* α-trizinc diphosphide: rev-vdW-DF2 nearest P–Zn separation 2.328 Å, minimum Zn-Zn distance 3.024 Å